formula  symmetry  theory  bulk modulus B [GPa]
orthorhombic BaGe$_2$O$_5$  Cmce  DFT-r2SCAN  113
trigonal F$_9$NiRh$_2$  P321  DFT-r2SCAN  43
TaAl2  I41/amd  DFT-r2SCAN  147
Heusler Pd2MnSb  Fm-3m  DFT-r2SCAN  133
tetragonal AgInS$_4$Si  I-4  DFT-r2SCAN  38
orthorhombic C$_3$MoTi$_3$  Cmcm  DFT-PBEsol  249
cubic Co$_2$GaSn  Fm-3m  DFT-r2SCAN  159
Nb6C5  Pmmm  DFT-r2SCAN  275
rhombohedral CuS$_3$Sb  R-3  r²SCAN+rVV10  45
V6MnGa  P4/mmm  DFT-r2SCAN  140
tetragonal Au$_2$CaMg$_4$  P4$_2$/mnm  DFT-r2SCAN  56
rhombohedral B$_2$CdO$_6$Ti  R-3  DFT-r2SCAN  155
monoclinic C$_3$V$_2$Zr$_2$  C2/m  DFT-PBEsol  209
orthorhombic K$_2$Te$_4$Zn$_3$  Ibam  r²SCAN+rVV10  24
CeCu4Al2  I4/mmm  DFT-r2SCAN  105
rhombohedral PdY$_2$Zn$_{16}$  R3m  DFT-r2SCAN  98